[rVV10] orthorhombic germanium monosulfide (No. 62), +0.8% uniaxial strain along [001] (remark: without LO-TO splitting): highest Γ-point phonon frequency = 310 cm^-1
[DFT (LDA)] In4SbN3 (P-43m): E_form = 0.05 eV per atom
[DFT-PBEsol] Al2GaP2As (No. 119), +4.5% uniaxial strain along [110]: lowest zone-centre optic mode frequency (negative when imaginary) = 92.10 cm^-1, directionally averaged lattice thermal conductivity κ_L at room temperature = 35.43 W m-1 K-1, κ_lat ⊥ c at room temperature = 40.69 W m-1 K-1, directionally averaged lattice thermal conductivity at room temperature without isotope scattering = 36.14 W m-1 K-1
[LAK] GaIn2AlTe2SeS (No. 8) (remark: doubtful: it includes the strain energy of another functional's geometry): ΔE_mix vs. Cm In3GaTe2SeS and Cm Al3GaTe2SeS = 9.690 meV atom⁻¹
[DFT-PBEsol] RuAl2 (Fddd), +1.5% uniaxial strain along [010]: average volume per atom = 13.8 Å³/atom
[DFT (LDA)] BaAl2C2 (P-3m1): density of states within about 0.2 eV of the Fermi energy = 0.327 states/eV per atom
[PET-MAD-S 1.6 (machine-learned potential)] TiMo2Pt (Ama2) (remark: without LO-TO splitting): highest Γ-point phonon frequency = 297 cm^-1
[DFT-PBEsol] Cu2AuSn2 (P3m1): density of states within about 0.2 eV of the Fermi energy = 0.387 states/eV per atom, ħω_p (directional average) = 6.698 eV, free-carrier plasma energy in the ab plane = 7.114 eV, bare c-axis plasma frequency ω_p,c = 5.777 eV, product of resistivity and electron mean free path, averaged over directions = 10.60 10⁻¹⁶ Ω m², ρ_0λ within the basal plane = 9.774 10⁻¹⁶ Ω m²
[DFT-r2SCAN] WBaF6 (No. 225), +2% uniaxial strain along [001] (remark: doubtful: the average over energy may be far from the value at the Fermi level itself, and can even change the other way): density of states within about 0.2 eV of the Fermi energy = 1.972 states/eV per atom
[BLYP] SrMg2SnSi (I4mm) (remark: doubtful): density of states within about 0.2 eV of the Fermi energy = 0.319 states/eV per atom
[DFT-PBEsol] Zn2MgPd9 (No. 164): E_form = -0.35 eV per atom
[PET-OMat-S (machine-learned potential)] BaNiO3 (P63mc), +1.5% uniaxial strain along [11-20]: elastic strain energy = 1.260 meV atom⁻¹, stress along the uniaxial loading direction (positive for tension) = 1.929 GPa
[DFT-r2SCAN] PbSnGe4S2Te4 (No. 8): direction-averaged hole mass m_h (harmonic mean) = 0.244 m0, Hill shear modulus = 20.29 GPa, VRH-averaged elastic modulus E = 50.07 GPa, ω_max(Γ) of the simulation cell = 219.4 cm^-1, ΔE_mix vs. P3m1 SnGe2STe2 and P3m1 PbGe2STe2 = -2.238 meV atom⁻¹, Poisson's ratio (Voigt–Reuss–Hill average) = 0.234
[rVV10] W2SSe3 (No. 164): theoretical E_gap = 0.00 eV
[PET-OMat-S (machine-learned potential)] InAsS4 (I-4): E_form = -0.21 eV per atom
[HSE03] Cu2AuAsSe4 (I-42m): average volume per atom = 22.8 Å³/atom
[DFT-HSE06] Pb4SSe2Te (No. 160), at 1.5 GPa: average volume per atom = 29.0 Å³/atom
[DFT-r2SCAN] Cd5Ag (P-6m2), on the lattice of Au5Ag: room-temperature resistivity = 4.3 uOhm cm
[DFT (LDA)] Bi6ZrHf2Ca3 (No. 12): theoretical E_gap = 0.00 eV
[DFT-r2SCAN] CaMgIn (P4/nmm), at 4 GPa: density of states within about 0.2 eV of the Fermi energy = 0.370 states/eV per atom
[SOGGA] In6Zn3Hf2La (No. 12): E_form = -0.25 eV per atom
[DFT-r2SCAN] RuCu4Al5 (P4/m): average volume per atom = 13.0 Å³/atom
[SCAN+rVV10] D022 niobium trialuminide, -0.8% biaxial strain in the (110) plane: average volume per atom = 15.4 Å³/atom
[MVS] TlKGeCl5Br (No. 44), on the lattice of RbTlGeCl5Br: theoretical minimum direct band gap = 2.522 eV
[DFT-PBEsol] AuIr2ScB2 (No. 65): density of states within about 0.2 eV of the Fermi energy = 0.399 states/eV per atom, Hill shear modulus = 100.3 GPa, VRH-averaged elastic modulus E = 261.2 GPa, Poisson's ratio (Voigt–Reuss–Hill average) = 0.302, polycrystalline longitudinal elastic wave velocity v_l = 5.141 km/s, isotropic aggregate V_S = 2.737 km/s
[HSE12] potassium hexafluoroosmate(V) (No. 166): net magnetic moment μ = 0.38 μ_B/atom
[DFT-PBEsol] In2SiS (I-42d): average volume per atom = 26.8 Å³/atom
[DFT-PBEsol] Mg4RhPd2Au (R-3m) (remark: without LO-TO splitting): highest Γ-point phonon frequency = 301 cm^-1
[TM] Ba3Sr4O7 (Immm) (remark: doubtful: it includes the strain energy of another functional's geometry): E_form = -2.72 eV per atom
[RPA@r²SCAN] aluminum arsenate (No. 65): E_form = -2.29 eV per atom [observed: AlAsO4 (P3121): formation enthalpy = -1431.1 kJ/mol (298.15 K)]
[DFT-HSE06] AgCoSc2 (No. 123), at 3 GPa: theoretical E_gap = 0.00 eV
[r²SCAN+D3(BJ)] Zr2Cu2GeSiSb2 (P-4m2): average volume per atom = 18.2 Å³/atom